Simulation summary

As measured, WSi2 (I4/mmm) has a = 3.212, c = 7.835 Å (MoSi2 type) and a density of 9.87 g/cm³ (tetragonal, theoretical density).
Q: What does DFT (PBEsol) give for tetragonal WSi2?
A: The lattice constant a is 3.202 Å, the lattice constant c is 7.816 Å, the density is 9.944 g/cm³, the mean distance to the nearest neighbour is 2.594 Å and the shortest distance from W to another atom is 2.608 Å.

Task: estimate the PBE+U result for tetragonal Ca3V2O5F2 [I4/mmm].
Answer: lattice constant a 3.927 Å and lattice constant c 20.17 Å

Task: estimate the r2SCAN meta-GGA result for orthorhombic Ta2S5 [Cmmm].
Answer: lattice constant a 4.883 Å, lattice constant b 14.89 Å, lattice constant c 4.740 Å, density 5.033 g/cm³, mean distance to the nearest neighbour 2.381 Å and shortest distance from S to its first shell of neighbours 2.342 Å

Q: What does DFT (PBEsol) give for orthorhombic Ta2CS [Amm2] (+1.6% (001) biaxial strain)?
A: The lattice constant a is 6.227 Å, the lattice constant b is 9.594 Å, the lattice constant c is 5.788 Å, the density is 11.70 g/cm³, the mean distance to the nearest neighbour is 2.175 Å and the shortest distance from C to its first shell of neighbours is 2.001 Å.